DFT results

formula & symmetry & system & theory & remark & result \\
\hline
inverse spinel Zn₂SnO₄ & No. 91 & calcium incorporated on the zinc sublattice (Ca_Zn), 4c site, 4 oxygen neighbours, average distance 1.99 Å, chemical potentials fixed at the pure-element values & rev-vdW-DF2 with HSE06 band edges & not checked against measurements & defect formation energy E^f for a mid-gap Fermi level -2.94 eV; preferred defect charge q with the electron chemical potential at mid-gap 0.00 e \\
α-Si₃N₄ & No. 159 & palladium incorporated on the silicon sublattice (Pd_Si), 6c site, 4 nitrogen neighbours, average distance 1.74 Å, chemical potentials fixed at the pure-element values & rev-vdW-DF2 with HSE06 band edges & not checked against measurements & defect formation energy E^f for a mid-gap Fermi level 7.38 eV; preferred defect charge q with the electron chemical potential at mid-gap -1 e \\
GaSb & - & interstitial copper atom (Cuᵢ), using elemental reference phases for the atomic chemical potentials & r2SCAN+rVV10 with HSE06 band edges & an unsure finite-size correction; a lower state may be missing; not checked against measurements & defect formation energy E^f for a mid-gap Fermi level 1.49 eV; preferred defect charge q with the electron chemical potential at mid-gap 1 e \\
tetragonal ZrO₂ & No. 137 & interstitial chromium atom (Crᵢ), using elemental reference phases for the atomic chemical potentials & hybrid DFT (HSE06) & a lower state may be missing; a hybrid suits this metal reservoir poorly; not checked against measurements & defect formation energy E^f for a mid-gap Fermi level -0.05 eV; preferred defect charge q with the electron chemical potential at mid-gap 3 e; ΔE_f(q = +4) with the Fermi energy at the VBM -10.12 eV; ΔE_f(q = +3) with the Fermi energy at the VBM -8.66 eV; ΔE_f(q = +2) with the Fermi energy at the VBM -4.77 eV; ΔE_f(q = +1) with the Fermi energy at the VBM -0.53 eV \\
Si & - & substitutional selenium (Se_Si), using elemental reference phases for the atomic chemical potentials & rev-vdW-DF2 with HSE06 band edges & not checked against measurements & defect formation energy E^f for a mid-gap Fermi level 1.17 eV; preferred defect charge q with the electron chemical potential at mid-gap 1 e \\
2H-MoSe₂ & - & antimony incorporated on the molybdenum sublattice (Sb_Mo), using elemental reference phases for the atomic chemical potentials & rev-vdW-DF2 with HSE06 band edges & not checked against measurements & defect formation energy E^f for a mid-gap Fermi level 4.27 eV; preferred defect charge q with the electron chemical potential at mid-gap -1 e \\
tetragonal perovskite BaTiO₃ & - & phosphorus incorporated on the barium sublattice (P_Ba), using elemental reference phases for the atomic chemical potentials & r2SCAN with HSE06 band edges & the perfect host is probably unstable at 0 K; not checked against measurements & defect formation energy E^f for a mid-gap Fermi level 3.11 eV; preferred defect charge q with the electron chemical potential at mid-gap 3 e \\
zinc-blende GeSi & - & nickel incorporated on the germanium sublattice (Ni_Ge), using elemental reference phases for the atomic chemical potentials & rev-vdW-DF2 with HSE06 band edges & not checked against measurements & defect formation energy E^f for a mid-gap Fermi level 1.02 eV; preferred defect charge q with the electron chemical potential at mid-gap -1 e \\
2H-WSe2 & P63/mmc & interstitial Si, with the pure elements as reservoirs & hybrid DFT (HSE06) & a lower state may be missing; not checked against measurements & defect formation energy E^f for a mid-gap Fermi level 4.20 eV; preferred defect charge q with the electron chemical potential at mid-gap 0.00 e; ΔE_f(q = +2) with the Fermi energy at the VBM 2.81 eV; ΔE_f(q = 0) with the Fermi energy at the VBM 4.20 eV; ΔE_f(q = -2) with the Fermi energy at the VBM 5.91 eV \\
rhombohedral ZnInGaO₄ & No. 160 & yttrium incorporated on the zinc sublattice (Y_Zn), using elemental reference phases for the atomic chemical potentials & rev-vdW-DF2 with HSE06 band edges & not checked against measurements & defect formation energy E^f for a mid-gap Fermi level -5.29 eV; preferred defect charge q with the electron chemical potential at mid-gap 1 e \\
B-Ta2O5 & C2/c & Zr on Ta's site, with the pure elements as reservoirs & rev-vdW-DF2 with HSE06 band edges & not checked against measurements & defect formation energy E^f for a mid-gap Fermi level -0.28 eV; preferred defect charge q with the electron chemical potential at mid-gap -1 e \\
Ge & - & interstitial silver atom (Agᵢ), using elemental reference phases for the atomic chemical potentials & r2SCAN with HSE06 band edges & an unsure finite-size correction; a lower state may be missing; not checked against measurements & defect formation energy E^f for a mid-gap Fermi level 2.44 eV; preferred defect charge q with the electron chemical potential at mid-gap 1 e \\
cubic Y2O3 & Ia-3 & Ti on Y's site, on the 8a site with 6 O neighbours at a mean 2.28 Å, with the pure elements as reservoirs & r2SCAN with HSE06 band edges & not checked against measurements & defect formation energy E^f for a mid-gap Fermi level 1.29 eV; preferred defect charge q with the electron chemical potential at mid-gap 1 e \\
beta-Ga₂O₃ & - & lanthanum incorporated on the gallium sublattice (La_Ga), 4i site, CN = 6 (O), d_avg = 2.00 Å, each μ equal to that of the pure element & rev-vdW-DF2 with HSE06 band edges & not converged with the cell's size; not checked against measurements & defect formation energy E^f for a mid-gap Fermi level -1.78 eV; preferred defect charge q with the electron chemical potential at mid-gap 0.00 e \\
InN & - & interstitial chromium atom (Crᵢ), using elemental reference phases for the atomic chemical potentials & r2SCAN with HSE06 band edges & an unsure finite-size correction; a lower state may be missing; not checked against measurements & defect formation energy E^f for a mid-gap Fermi level -0.02 eV; preferred defect charge q with the electron chemical potential at mid-gap 3 e \\
tetragonal PbTiO3 & P4mm & Zr on Pb's site, with the pure elements as reservoirs & hybrid DFT (HSE06) & a hybrid suits this metal reservoir poorly; not checked against measurements & defect formation energy E^f for a mid-gap Fermi level -5.62 eV; preferred defect charge q with the electron chemical potential at mid-gap 2 e; ΔE_f(q = +2) with the Fermi energy at the VBM -8.77 eV; ΔE_f(q = +1) with the Fermi energy at the VBM -6.06 eV \\
tellurobismuthite (Bi₂Te₃) & - & interstitial aluminum atom (Alᵢ), using elemental reference phases for the atomic chemical potentials & r2SCAN+rVV10 with HSE06 band edges & a lower state may be missing; not checked against measurements & defect formation energy E^f for a mid-gap Fermi level -0.02 eV; preferred defect charge q with the electron chemical potential at mid-gap 3 e \\
wurtzite AlN & P63mc & Co on Al's site, with the pure elements as reservoirs & r2SCAN with HSE06 band edges & not checked against measurements & defect formation energy E^f for a mid-gap Fermi level 4.39 eV; preferred defect charge q with the electron chemical potential at mid-gap -1 e \\
zinc-blende BP & - & carbon incorporated on the phosphorus sublattice (C_P), using elemental reference phases for the atomic chemical potentials & hybrid DFT (HSE06) & not checked against measurements & defect formation energy E^f for a mid-gap Fermi level 2.29 eV; preferred defect charge q with the electron chemical potential at mid-gap -1 e; ΔE_f(q = -1) with the Fermi energy at the VBM 3.27 eV \\
2H-MoS₂ & No. 194 & barium incorporated on the molybdenum sublattice (Ba_Mo), using elemental reference phases for the atomic chemical potentials & r2SCAN+rVV10 with HSE06 band edges & not converged with the cell's size; not checked against measurements & defect formation energy E^f for a mid-gap Fermi level 5.26 eV; preferred defect charge q with the electron chemical potential at mid-gap -1 e \\
cubic Sc₂O₃ & - & interstitial chromium atom (Crᵢ), using elemental reference phases for the atomic chemical potentials & hybrid DFT (HSE06) & a lower state may be missing; a hybrid suits this metal reservoir poorly; not checked against measurements & defect formation energy E^f for a mid-gap Fermi level 1.34 eV; preferred defect charge q with the electron chemical potential at mid-gap 3 e; ΔE_f(q = +4) with the Fermi energy at the VBM -7.48 eV; ΔE_f(q = +3) with the Fermi energy at the VBM -7.23 eV; ΔE_f(q = +2) with the Fermi energy at the VBM -3.90 eV; ΔE_f(q = +1) with the Fermi energy at the VBM -0.17 eV \\
rhombohedral YOF & - & hydrogen incorporated on the oxygen sublattice (H_O), using elemental reference phases for the atomic chemical potentials & r2SCAN with HSE06 band edges & not checked against measurements & defect formation energy E^f for a mid-gap Fermi level 4.15 eV; preferred defect charge q with the electron chemical potential at mid-gap 1 e \\
AlAs & - & vanadium incorporated on the aluminum sublattice, using elemental reference phases for the atomic chemical potentials & rev-vdW-DF2 with HSE06 band edges & not checked against measurements & defect formation energy E^f for a mid-gap Fermi level 1.74 eV; preferred defect charge q with the electron chemical potential at mid-gap 0.00 e \\
C40 MoSi₂ & - & chlorine incorporated on the silicon sublattice (Cl_Si), using elemental reference phases for the atomic chemical potentials & rev-vdW-DF2 with HSE06 band edges & an unsure finite-size correction; not checked against measurements & defect formation energy E^f for a mid-gap Fermi level 3.68 eV; preferred defect charge q with the electron chemical potential at mid-gap -3 e \\